DFT results

At the r2SCAN+rVV10 level, a 5-atom Co cluster on bare CoSi2(111), ending in a Si-Co-Si trilayer (lowest heaped or upright form) shows a d$_{min}$(Co-Co) in the cluster of 2.29 Å, a shortest distance to a surface Si atom of 2.26 Å, a q$_B$(cluster) of 0.26 e, a cluster-projected net spin moment, Hirshfeld scheme of 9.5 μB and a binding energy of the cluster to the surface, relative to the free cluster in the same frozen geometry (positive if bound) of 12.40 eV.